Computed values

## wurtzite zinc oxide, silver–vacancy defect pair (Ag_Zn–V_O), charge 0, spin 1/2, about Cs symmetry, nucleus: O with 4 Zn at 1.94 to 2.00 Å, 4.35 Å from the atom with the most spin, mean of 2 alike
DD-PBE0 on HSE06 geometries results
remark: this charge is never the stable one
isotropic ¹⁷O HFCC: -10.9 MHz
¹⁷O dipolar hyperfine coupling T (A∥ = a_iso + 2T): -4.00 MHz
¹⁷O CQ: -0.81 MHz
site spin magnetisation (Voronoi-cell integration): 0.024 electrons

## tetragonal rutile tin dioxide, aluminum–antimony defect pair (Al_Sn–Sb_Sn), charge +1, spin 1/2, about C1 symmetry, nucleus: Sn with 6 O at 2.06 to 2.10 Å, 4.85 Å from the atom with the most spin
PBEsol on HSE06 geometries results
site spin magnetisation (Voronoi-cell integration): 0.000 electrons

## wurtzite AlN [P63mc], Be on Al's site next to a vacancy of N, net spin 0 μB at charge 0 and 1 μB at charge -1
HSE06 hybrid DFT results
remark: such values missed their lab check
PL band width W(0 K) for hole capture by the -1 state: 0.54 eV

## oxidation of the Ge-Ge bond of cluster-model germanium, GeH(OH)2-GeH3, by H2O2 with added NH3 in water, nonconcerted oxidation, 3 additional explicit H₂O, 1 M preformed etchant complex
LC-ωPBE-D3(BJ)/SMD//B3LYP-D4 results
remark: this method missed its lab check; in ωB97M-V/SMD it lies below a neighboring minimum, so is no barrier from that side
first transition-state free energy with respect to infinitely separated reactants (germanium–oxygen bond formation and hydrogen transfer, 25 °C): 38.4 kJ mol⁻¹

## β-silicon nitride, aluminum–vacancy defect pair (Al_Si–V_N), charge -1, Cs symmetry, local vibrational mode: the 2nd highest of 2, mostly of atoms other than the defect's Al, in a phonon gap
r2SCAN meta-GGA results
mode kinetic energy fraction on the 3rd-largest contributor of 3 nearby Si atoms: 0.02

## bare (10-10) surface of GaN, ordered monolayer of the alcohol C18H38O (R-OH → RO* + H*, R = octadecyl, H* on a surface anion), surface density 4.06 molecules per nm², 2 in each cell
BEEF-vdW on rev-vdW-DF2 geometries results
remark: this kind of calculation missed its lab check; such changes were mostly too negative
change in work function after coating, taken as the vacuum-level step with band bending neglected: -0.22 eV

## Al(CH3) adsorbed on Al/Ni-terminated NiAl(110) precovered with 5.3 Al(CH3) per nm², 0.94 nm² cell
rev-vdW-DF2 results
adsorbate net charge from Bader charge analysis: 0.89 e
work function change upon adsorption, ΔΦ: -0.01 eV
wavenumber of the stiffest harmonic adsorbate mode: 3014 cm^-1

## Zn on Si's site near the interface of amorphous SiO2 on amorphous InGaZnO4, 0.8 Å into the amorphous SiO2 from interface 2, at a site bonded to 4 O
HISS results
remark: one site in one model; a metastable level in HSE06; includes a wider rearrangement of the stack; involves a charge at which the stack's own anions bond to each other; not converged with the cell's size; the same calculation in HSE06 missed its lab check
0/-1 trap level above the valence band edge of amorphous InGaZnO4: 2.48 eV